Simulation summary

Q: What does TASK give for In₂HfBr₅I in I4mm?
A: The mean electron mass is 1.20 m_e.

Task: estimate the DFT-LDA result for YLiO₂ in P6₃/mmc.
Answer: mean electron mass 0.50 m_e

Q: What does r2SCAN meta-GGA give for Ga₂Al₅P₄As₃ in R3m (biaxially strained by +1% in the (10-10) plane)?
A: The mean electron mass is 0.35 m_e.

Task: estimate the DFT (PBEsol) result for Pb₂HfTiO₆ in P4/mmm (remark: doubtful).
Answer: mean electron mass 0.73 m_e